## Au3In4Sb2 in P3m1, substitutional Zn impurity at the Au site (next to 7 In and 1 Sb), 1 out of 12
BEEF-vdW results
remark: doubtful: it includes the strain energy of another functional's geometry
energy of substitution: 0.63 eV

## BeCd2O3 in Cmc2_1, (110)-oriented surface, thickness t = 15.0 Å
PBEsol results
computed band gap: 0.37 eV

## cubic BaSnO3, substitutional Se impurity at the Sn site, 1 out of 8
r2SCAN+D3(BJ) results
energy of substitution: 4.49 eV

## Ca2AsH in P4/nmm, (001)-oriented surface, thickness t = 8.1 Å
HSE06 results
valence band maximum below the vacuum level: 3.39 eV

## MoPt5Cu4 in P4/mmm, (101)-oriented surface, thickness t = 10.9 Å
PBEsol results
electronic DOS in a window of about ±0.2 eV centered on the Fermi energy: 0.805 states/eV per atom

## HfPt3Pd4 in C2/m, substitutional Ti impurity at the Hf site, 1 out of 4
HSE12 results
electronic DOS in a window of about ±0.4 eV centered on the Fermi energy: 0.459 states/eV per atom

## InAl3O6 in Cm
HSE03 results
computed band gap: 4.75 eV

## Co5Ge3 in P6_3/mcm
HSE06 results
computed band gap: 0.00 eV

## Sc2WBiO8 in Cmmm
r2SCAN results
electronic DOS in a window of about ±0.4 eV centered on the Fermi energy: 0.110 states/eV per atom

## Sr2NiCu in R3m, (11-20)-oriented surface, thickness t = 6.2 Å
r2SCAN results
surface formation energy: 0.73 J/m2

## UCu2As2 in P-3m1
HSE06 results
electronic DOS in a window of about ±0.2 eV centered on the Fermi energy: 0.119 states/eV per atom
spin polarization around the Fermi energy: 99.84 %
maximum site-projected spin moment: 1.897 μ_B

## W2S3Te, substitutional Se impurity at the S site (site 2 of 3) in a sheet, 4.17% Se-doped
HISS results
remark: doubtful
CBM depth below vacuum: 4.21 eV